Computed values

formula, space group, system, functional, remark, result
reaction CoCp2* → Co(cyclo[CCHCHCHCH])(Cp)* + H* on Al/Co-terminated CoAl(110), -, -, optB88-vdW//rev-vdW-DF2, the same calculation in rev-vdW-DF2 missed its lab check, TS energy vs. gas-phase reactant -1.12 eV
InGaZnO₄ quenched into the amorphous state at 270 K ps⁻¹, -, "O atom (neighbours Zn at 1.92 Å (which has 3 O), Zn at 1.95 Å (4 O), Zn at 2.05 Å (5 O), In at 2.16 Å (6 O); 2.74 Å from the defect) at interstitial H (charge -1; as H on metal; nearest metals Zn at 1.7 Å, In at 1.8 Å, Ga at 2.5 Å, Zn at 3.3 Å and Zn at 3.3 Å)", r2SCAN, "not checked against measurements; a learned potential made the glass; usually not the lowest form at this charge; without the cell's charged background, about 0.2 eV higher per unit of positive charge; with the core hole its sign may differ", initial-state contribution to the O 1s binding energy shift from the average over O atoms in the defect-free film -0.16 eV; initial-state chemical shift of the O 1s XPS binding energy from the same atom's defect-free value 0.32 eV
"Cl-decorated Ge dangling-bond defect (two Ge-Ge back bonds, one Ge-O back bond) close to the Ge(001)-Al₂O₃ interface", -, "0.8 Å inside the Ge from interface 1, where its top (001) surface meets Al₂O₃", HSE06, one site in one model, "net spin moment, q = 0 0.00 Bohr magnetons; length of the shortest bond formed by the Cl atom, with Ge, charge state 0 2.194 Å; IAO charge of the Cl atom, charge state 0 -0.23 e"
amorphous gallium zinc oxide with an atomic Ga:Zn ratio of 1:2, -, "O atom (bonded to 4 Zn; 3.41 Å from the defect) at an O vacancy (charge 0; the missing O was bonded to 1 Ga and 3 Zn; nearest metals Zn at 1.5 Å, Ga at 1.7 Å, Zn at 2.0 Å, Zn at 3.1 Å and Zn at 3.2 Å)", r2SCAN, such values missed their lab check; a learned potential made the glass, ¹⁷O quadrupolar coupling constant C_Q 2.91 MHz; η (EFG) 0.56
non-crystalline In–Ga–Zn oxide with [In]:[Ga]:[Zn] = 1:4:1, -, "Ga atom (bonded to 4 O; to 5 O without the defect; 1.72 Å from the defect) at an O vacancy (charge 0; the missing O was bonded to 1 In and 2 Ga; nearest metals Ga at 1.6 Å, Ga at 1.7 Å, In at 2.0 Å, Ga at 3.0 Å and Ga at 3.3 Å)", r2SCAN, not checked against measurements; a learned potential made the glass; with the core hole its sign may differ, initial-state contribution to the Ga 1s binding energy shift from the average over Ga atoms in the defect-free film 0.47 eV; initial-state chemical shift of the Ga 1s XPS binding energy from the same atom's defect-free value 0.37 eV
amorphous Al2O3 with 7.2 OH per nm², -, "reaction benzaldehyde → benzaldehyde* (bound by its C and its O), 1.11 nm² cell", ωB97M-V//r2SCAN+rVV10, r2SCAN+rVV10 missed its lab check on barriers; one patch of a glass that a learned potential made; the slab has a lower form, activation energy E_a referenced to the adsorbed state 0.98 eV; TS energy relative to separated reactants -0.25 eV
ordered Hf₀.₅Zr₀.₅O₂, Pc, "Al(Hf)–V(O) complex, ferroelectric orthorhombic phase with alternating (001) planes of Hf and Zr, q = -1, at the O site neighboring 2 Hf at 2.13–2.25 Å and 2 Zr at 2.13–2.26 Å", r2SCAN, "such values missed their lab check, which had only other elements; the frozen core may make Hf's shifts 10 to 20% too large", initial-state ΔBE(Hf 4f) vs. defect-free crystal (single atom at r = 2.7 Å from defect center) -0.69 eV
Ni₂GeP, Pbcm, "r2SCAN-relaxed structure, c < b < a", r2SCAN with spin–orbit coupling + Boltzmann transport with a constant mean free path, the same calculation in r2SCAN missed its lab check, Hall carrier density at 295 K from the absolute value of the average Hall coefficient 35.6 ×10²² cm⁻³; Hall mobility per nanometre of carrier mean free path (T = 295 K) 0.168 cm² V⁻¹ s⁻¹
the reaction IrCl(CO)3(g) + 1/2 H2(g) → Ir(s) + 3 CO(g) + HCl(g), -, -, optB88-vdW//rev-vdW-DF2, "this method missed its lab check, putting depositions too far uphill", electronic contribution to the reaction energy 1.97 eV; Gibbs free energy of reaction at 200 °C and 1 bar partial pressure of each gas 0.20 eV; Gibbs free energy of reaction at 300 °C and 1 bar partial pressure of each gas -0.14 eV; Gibbs free energy of reaction at 400 °C and 1 bar partial pressure of each gas -0.48 eV
MoO2(NH2)Cl2 adsorbed on Mo/N-terminated β-Mo2N(001), -, -, optB88-vdW//rev-vdW-DF2, the same calculation in rev-vdW-DF2 missed its lab check, "ΔE_form, energy zero set by solid Mo and HCl, NH₃, H₂O and H₂ gases -6.69 eV"
AlTiN₂, I4₁/amd, "W(Ti) center, atomically ordered alloy", r2SCAN, not checked against measurements, "W impurity formation energy, referenced to bulk W and bulk Ti 3.55 eV"
NH2NH adsorbed on Ru(0001) precovered with 5.9 NH per nm², -, 1.02 nm² cell, RPBE//rev-vdW-DF2, the same calculation in rev-vdW-DF2 missed its lab check on clean surfaces, "E_f (vs. NH₃(g), H₂(g)) 1.76 eV; shift in adsorption energy vs. the clean surface (positive if weaker) 0.68 eV"
gas-phase dissociative ionization e⁻ + AlMe2(hfac) → AlMe2⁺ + hfac + 2 e⁻, -, hfac: hexafluoroacetylacetonato, ωB97M-V//ωB97X-D3(BJ), not checked against measurements, thermochemical threshold E_th(0 K) 12.06 eV
monoclinic Ga₂O₃, -, "Cu(Ga) center, charge -1, spin 1/2, on the Ga site with 6 O at a mean 2.00 Å, about C1 symmetry, nucleus: Cu with 6 O at 1.95 to 2.25 Å, part of the defect and with the most spin", r2SCAN on HSE06 geometries, "transition-metal guests' couplings missed their lab check; much of the isotropic part may be the PAW potential's error; the orbital term is left out, and may be large", isotropic hyperfine coupling constant a_iso for ⁶³Cu -197 MHz
the gas-phase dissociation Zr(vinyl)(OMe)3 → Zr(OMe)3 + C2H3, -, -, ωB97M-V//ωB97X-D3(BJ), not checked against measurements, bond dissociation energy at 0 K 3.44 eV
gas-phase ion-pair formation e⁻ + ZrCl4(py) → ZrCl4⁻ + pyridine⁺ + e⁻, -, py: pyridine, PBE0-D3(BJ)//ωB97X-D3(BJ), not checked against measurements, thermochemical threshold E_th(0 K) 8.32 eV